DFT results

Compound & Symmetry & System & Functional & Remark & Result \\
\hline
matlockite-type bismuth oxychloride & - & Bi monovacancy & r2SCAN+rVV10 with HSE06 band edges & further charges may be stable & zero-phonon line for electron capture in charge state +1 2.03 eV; E$_{rel}$ (e⁻ capture at q = +1) 2.63 eV; avg. phonon energy (e⁻ capture at q = +1) 32 meV; lower bound on the Huang–Rhys factor S for electron capture in charge state +1 83.2; classical ΔE$_{b}$ for nonradiative electron capture at charge +1 0.03 eV \\
Ba$_{2}$Nb$_{2}$O$_{7}$ & #36 & substitutional C impurity at the O site, 4a site at (0, 0.4, 0.28) & r2SCAN with HSE06 band edges & further charges may be stable & zero-phonon line for electron capture in charge state +4 2.30 eV; E$_{rel}$ (e⁻ capture at q = +4) 1.18 eV; avg. phonon energy (e⁻ capture at q = +4) 108 meV; classical ΔE$_{b}$ for nonradiative electron capture at charge +4 0.26 eV; peak photon energy emitted if electron capture by the +4 charge state is radiative 1.11 eV; PL band width W(300 K) for electron capture by the +4 state 0.85 eV \\
β-zinc diphosphide & #14 & H at an interstitial site & r2SCAN with HSE06 band edges & - & zero-phonon line for electron capture in charge state 0 0.95 eV; E$_{rel}$ (e⁻ capture at q = 0) 0.82 eV \\
AgP$_{15}$ & #2 & substitutional Se impurity at the P site, Wyckoff position 2i (0.37, 0.55, 0.63) & r2SCAN+rVV10 with HSE06 band edges & - & zero-phonon transition energy for hole capture by the q = 0 defect 1.11 eV; relaxation energy for hole capture in charge state 0 0.49 eV; mean phonon energy of the q → q + 1 hole-capture transition with q = 0 17 meV; lower bound on the HR factor for hole capture at charge 0 28.6; classical barrier for nonradiative hole capture in charge state 0 0.19 eV; emission maximum assuming radiative hole capture by a center of charge 0 0.62 eV \\